| Compound | Symmetry | Functional | Calculated band-gap energy [eV] |
|---|---|---|---|
| FeCrO2Br2 | Pmm2 | HSE06 hybrid DFT | 2.26 |
| C9H7AgN2 | P21 | HSE06 hybrid DFT | 3.78 |
| CaMg₂BiAs | P3m1 | HSE06 hybrid DFT | 1.20 |
| Mg₃CuGa₂ | Pnma | r2SCAN meta-GGA | 0.00 |
| RbAuZrTe₃ | P2₁/m | r²SCAN+rVV10 | 0.16 |
| KAgHfS3 | P21/m | r2SCAN meta-GGA | 1.24 |
| K2SrCr2O8 | R-3m | HSE06 hybrid DFT | 4.29 |
| Ca₃RuBr₃ | P2₁/m | HSE06 hybrid DFT | 0.00 |